crystal, symmetry, case, method, remark, result
an isolated pair of neutral C and Fe atoms, -, "lowest electronic state found, relative to the separate atoms", scalar-relativistic CCSD(T), not checked against measurements, interaction energy ΔE_int at 0.35 Å 897.9 eV; interaction energy ΔE_int at 0.4 Å 643.0 eV; interaction energy ΔE_int at 0.45 Å 468.5 eV; interaction energy ΔE_int at 0.5 Å 341.4 eV; interaction energy ΔE_int at 0.6 Å 180.6 eV; interaction energy ΔE_int at 0.7 Å 95.09 eV
a-In-Ga-O (cation ratio In:Ga = 1:5), -, "O atom (bonded to 1 In and 2 Ga; 3.58 Å from the defect) at interstitial H (charge -1; as a hydroxyl; nearest metals Ga at 2.3 Å, Ga at 2.4 Å, In at 2.6 Å, Ga at 2.8 Å and Ga at 3.0 Å)", HSE06 on r2SCAN geometries, "such values missed their lab check; a learned potential made the glass; metals trap two of the electrons, and in HSE06 such forms are almost never as stable as charge +1", ¹⁷O quadrupole coupling C_Q (eQV_zz/h) 3.84 MHz
cubic NiSi2, "Fm-3m, no. 225", "C randomly substituted for Si, 5.8 defects per 100 lattice sites, i.e. 9% of the Si sublattice", GGA-PBEsol, many defects may have changed form on relaxing, typical nearest-neighbor distance d(C–C) 3.33 Å; typical distance d(C–Ni) to the closest Ni atom 2.08 Å; typical distance d(C–Si) to the closest Si atom 2.13 Å; typical nearest-neighbor distance d(Ni–Ni) 3.61 Å; typical distance d(Ni–Si) to the closest Si atom 2.28 Å; typical nearest-neighbor distance d(Si–Si) 2.60 Å
amorphous SiO2 surface model (OH coverage = 4.1 nm⁻²), -, "band of the skeletal bend at CH bonded to two C (mixed with the skeletal bend at C bonded to two C and Si; the 3rd highest in wavenumber of 3 such; one mode per cell) at the reacting site after the step O-H* + SiPh(OMe)3 → O-SiPh(OMe)2* + MeOH, slab model with a cell area of 1.5 nm²", r2SCAN+rVV10, "such values missed their lab check in r2SCAN+rVV10; one small patch, and a learned potential made the glass; the product may have lower forms", "harmonic vibrational wavenumber ν̃ 402 cm-1; harmonic freq. (deuterated, H → D) 349 cm-1"
"Al-substituted InGaZnO4 (R3m, 25% of the Ga sublattice, 3.1×10²¹ cm⁻³)", -, "Ga and Zn on separate crystal planes, periodically arranged neutral dopants, cell fixed to the undoped r2SCAN one, spin-orbit interaction omitted", HSE06 on r2SCAN geometries, not checked against measurements, "conduction band velocity normalized to the undoped band's at the level one electron per dopant would reach (corrected for the dopant array's band folding) 0.99; spectral weight retained by the unfolded CB at the energy that one electron per dopant would fill it to 98 %; contribution of aluminum orbitals to the conduction band at the hypothetical Fermi surface for one electron per dopant 1.4 %; projected weight of the undoped conduction band on the atom to be replaced, at the level one electron per dopant would reach 4.3 %"
cleavage of the Sn–O bond by HF in water for the Sn(OH)3-OSn(OH)3 cluster model of SnO2, -, "4 extra explicit H2O, [etchant] = 1 M, incoming ligand coordinates to the metal first", LC-ωPBE-D3(BJ)/SMD//B3LYP-D4, "this method missed its lab check; includes the metal's uptake of water; the metal may hold too few waters; forms with a further bridge, which can be much lower, were left out", "Gibbs free energy of association of the separated reactants into the reactant complex at 25 °C -102.4 kJ mol⁻¹; first transition-state free energy with respect to infinitely separated reactants (tin–fluorine bond formation and hydrogen transfer, 25 °C) -62.6 kJ mol⁻¹; Gibbs free energy of the intermediate (bond intact, new non-water ligand on the metal) relative to the separated reactants at 25 °C -127.0 kJ mol⁻¹; ΔG‡(TS2) with respect to the separated reactants for Sn–O bond scission at 25 °C -67.1 kJ mol⁻¹; relative Gibbs energy of the post-reaction complex (25 °C, separated reactants as zero) -84.3 kJ mol⁻¹"
a-InGaZnO (In:Ga:Zn = 2:1:3), -, "Ga atom (bonded to 4 O; 3.69 Å from the defect) at interstitial H (charge +1; as a hydroxyl; nearest metals Zn at 2.5 Å, Zn at 2.5 Å, In at 2.7 Å, Zn at 2.7 Å and In at 3.0 Å)", r²SCAN, "not checked against measurements; a learned potential made the glass; without the cell's charged background, about 0.2 eV higher per unit of positive charge; with the core hole its sign may differ", "Ga 1s binding energy shift without final-state effects, relative to the Ga average in the defect-free film 0.21 eV; defect-induced initial-state shift in the Ga 1s binding energy of the same atom 0.06 eV"
aqueous [Sc(HO2)(OH)(H2O)4]⁺, -, "distorted pentagonal bipyramidal, singlet, ligand bound by 1 O and 1 OH, protonated at coordinated O; ligand, in any protonation state: peroxide", ωB97M-V/SMD//B3LYP-D4 with no outer waters, -, Wiberg index of the scandium–oxygen bond to the ligand 0.55; Wiberg bond order from Sc to the ligand's OH 0.28; WBI(Sc–OH) 0.80; lowest Wiberg index between scandium and an aqua ligand 0.27; max Wiberg BO for Sc–aqua bonds 0.31
an O vacancy with added 2 H near the interface of amorphous Al2O3 on amorphous InGaZnO4, -, 1.6 Å into the amorphous InGaZnO4 from interface 2, HSE, one site in one model; the passivant doesn't stay bonded at the defect, "net magnetic moment (spin only) in charge state +1 1 μ_B; Hirshfeld spin moment of the Zn atom carrying the most spin, charge state +1 0.32 μ_B"
monoclinic P21/c HfO2 with 12.5% cation-site Y doping and 3.12% of O sites vacant for charge compensation, -, "cell and ions relaxed to zero stress, single Hf28Y4O62 SQS cell", GGA-PBEsol, not checked against measurements, energy relative to the polar orthorhombic Pca2_1 phase -33.7 meV per formula unit
hydroxylated (-111) surface of monoclinic HfO2 with 2.3 terminal and 2.3 bridging OH groups per nm², -, "surface Hf atom (bonded to 6 O, and to O of the adsorbate; 1.8 Å below the adsorbate-free surface's top heavy atom; one of 2 alike) beside the adsorbed product of the step OH* + MeSO3H → O3SMe* + H2O, θ = 0.76 nm⁻²", HSE06 ΔSCF on r2SCAN+rVV10 geometries, "its lab check passed, but had no case like this; its calibration, in a metal, may not carry over; the product may have lower forms; less sure for a transition metal in a compound", Hf 4f7/2 XPS binding energy referred to the vacuum level of the surface before adsorption and calibrated to a single measured peak 21.46 eV
cubic Rh, "Fm-3m, no. 225", "open ledge with line direction [11-2] on the (111)-oriented surface, unreconstructed, monatomic height", GGA-PBEsol, the same calculation in r2SCAN+rVV10 missed its lab check, "step line energy normalized to that of the B step (close-packed, triangular microfacet) 1.20; E_step per unit length (extrapolated to L → ∞ from terrace widths L = 5.3–13.3 Å) 231.4 meV/Å"
P in place of one Si atom 2.5 Å below the Si-terminated tetragonal WSi2(112) surface, -, -, rev-vdW-DF2, this method missed its lab check on pure metals, "substitution energy of P for Si (P referenced to gas-phase PH3 minus 3/2 H2, Si to solid Si) -0.32 eV; energy of the impurity at this site relative to the same kind of site 4.4 Å deep (negative means more stable here) -0.03 eV"
free-standing (100) slab of polar orthorhombic (Pca21) ZrO2 with 6 cation layers, -, "polar axis ∥ c, uncapped, 1×2 cell, Zr-site Sr doping in the surface cation plane, 1 Sr and 1 O vacancy per 51 Å²", PBEsol on r2SCAN+rVV10 geometries, the same calculation in r2SCAN+rVV10 missed its lab check; the doped film is only metastable with the dopants in the middle, segregation energy from the film's middle (negative if favorable) -1.813 eV per Sr
dissociative ionization of gaseous GeHI3 into GeI3 + H⁺ + 2 e⁻ by electron impact, -, -, CCSD(T)//ωB97X-D3(BJ), not checked against measurements, thermodynamic threshold energy at 0 K 16.61 eV
distorted form of the adsorbate-free c-TaN(100) surface, -, "O atom (bonded to C, and to Ta of the surface; O-C 1.20 Å, O-surface Ta 2.27 Å; one of 2 alike) of intact adsorbed Mo(CO)6, θ = 0.65 nm⁻²", PBEsol ΔSCF on r2SCAN+rVV10 geometries, "its lab check passed, but had no case like this; the thin slab distorts; the surface is metastable, as it has a lower form; the slab is probably too thin, so it may be 0.4 eV off", oxygen 1s electron binding energy below the Fermi level after calibration against a single experimental peak 532.86 eV
clean Ru(0001), -, "reaction Hf(OtBu)4 → Hf(OtBu)3* + OtBu* (Hf(OtBu)4 = tetrakis(tert-butoxo)hafnium) at a full inhibitor layer of trimethoxy(propyl)silane (bound by Si(nPr)(OMe)3 → SiC6H15O3* + ½ H2; 1.9 per nm²), less one molecule per cell,, lateral cell area 1.57 nm², under 10 Pa of gas", transition-state theory on rev-vdW-DF2//r2SCAN+rVV10, not checked against measurements; with estimated vibrations, "log10 of the surface reaction rate constant relative to the adsorbed state, k in s⁻¹, T = 250 °C -10.5"
interstitial F at the Σ5 (310)[001] symmetric tilt grain boundary in θ-CuAl2, -, one impurity atom per 0.91 nm², GGA-PBEsol, not checked against measurements, "minimum segregation energy over all sites, referenced to an interstitial site in bulk CuAl2 (negative = attractive) -0.03 eV"
bare Co(0001), -, "reaction MoOF4 → MoOF3* + F*, 0.84 nm² cell, gas at 10 Pa", transition-state theory on optB88-vdW//r2SCAN+rVV10, r2SCAN+rVV10 missed its lab check on sticking probabilities; no saddle was found; the adsorbed molecule has a nearly broken bond, "log10 of forward reaction events per site per second at 250 °C, disregarding the reverse reaction 4.2"
wurtzite AlN with Ca on 16.7% of the cation sites and Sn on 16.7% of the cation sites, -, "stress-free, one quasi-random Al32Ca8Sn8N48 cell", r²SCAN, the same calculation in r2SCAN+rVV10 missed its lab check, electronic dielectric constant in the basal plane 4.93; high-frequency dielectric constant parallel to the c axis 5.10
reaction SiCl* → Cl* + Si* on Si-terminated MnP-type RhSi(011) (axes b < a < c), -, -, rev-vdW-DF2, not checked against measurements, "reaction energy E_rxn, non-interacting separate adsorbates -0.34 eV"
gas-phase reaction TaF4(NCO) → TaF4 + NCO, -, -, ωB97M(2)//PBE0-D3(BJ), not checked against measurements, reaction enthalpy for bond cleavage at 298 K 443.2 kJ mol⁻¹
a-InGaZnO (In:Ga:Zn = 3:1:2), -, "O atom (bonded to 1 In, 1 Ga and 1 Zn; 3.33 Å from the defect) at interstitial H (charge -1; as H on metal; nearest metals Zn at 1.7 Å, In at 2.0 Å, Ga at 2.9 Å, Zn at 2.9 Å and Zn at 3.2 Å)", LAK on r2SCAN geometries, such values missed their lab check; a learned potential made the glass; usually not the lowest form at this charge, ¹⁷O quadrupole coupling C_Q (eQV_zz/h) 4.98 MHz
amorphous InGaZnO4 of low density (5.53 g/cm³), -, "In atom (with a share of the trapped electrons; neighbours O at 2.07, 2.17, 2.25 and 2.40 Å; nearest metal In at 2.92 Å; 3.01 Å from the defect) at interstitial H (charge -1; as a hydroxyl; nearest metals In at 2.5 Å, In at 2.7 Å, Zn at 2.7 Å, In at 2.7 Å and In at 2.9 Å)", r2SCAN ΔSCF, "not checked against measurements; a learned potential made the glass; metals trap two of the electrons, and in HSE06 such forms are almost never as stable as charge +1; includes a lasting rearrangement of the glass; without the cell's charged background, about 0.2 eV higher per unit of positive charge", In 3d core-level binding energy shift relative to the In average in the defect-free film -0.13 eV